{"formula": "Rb₈SnO₆", "sg": "P6₃cm", "xc": "Boltzmann equation in r2SCAN", "r2SCAN average phonon linewidth-to-frequency ratio at 300 K [%]": 8.2}
{"formula": "Y₄NiMn₃O₁₂", "sg": "P1̄", "xc": "Boltzmann equation in r2SCAN", "r2SCAN average phonon linewidth-to-frequency ratio at 300 K [%]": 1.9}
{"formula": "Cs₆BaCl₈", "sg": "Fm3̄m", "xc": "Boltzmann equation in r2SCAN", "r2SCAN average phonon linewidth-to-frequency ratio at 300 K [%]": 10.7}
{"formula": "Suzuki-type Li6MgBr8", "sg": "Fm-3m", "xc": "Boltzmann equation in r2SCAN", "r2SCAN average phonon linewidth-to-frequency ratio at 300 K [%]": 24.7}
{"formula": "Ca₂PbSiN₄", "sg": "I4̄2m", "xc": "Boltzmann equation in r2SCAN", "r2SCAN average phonon linewidth-to-frequency ratio at 300 K [%]": 1.5}
{"formula": "Cs₂GeF₆", "sg": "Fm3̄m", "xc": "Boltzmann equation in r2SCAN", "r2SCAN average phonon linewidth-to-frequency ratio at 300 K [%]": 15.7}
{"formula": "GdAuTe₂", "sg": "P4̄2₁m", "xc": "Boltzmann equation in r2SCAN", "r2SCAN average phonon linewidth-to-frequency ratio at 300 K [%]": 35.9}
{"formula": "Ag2CuSbSe4", "sg": "I-4", "case": "temperature: 300", "xc": "Boltzmann equation in r2SCAN", "r2SCAN average phonon linewidth-to-frequency ratio at 300 K [%]": 9.5}